Calculated properties

When the hydrogen interstitial in Cd₂Na₃SbO₆ [Fddd, orthorhombic] is calculated with a hydrogen-like model (on r2SCAN's band mass) (remark: a hydrogen-like estimate), the depth of the deepest CTL from the closest band edge (DD-RSH-CAM functional) is 0.04 eV and the interstitial H donor level below the CBM (DD-RSH-CAM) is 0.04 eV.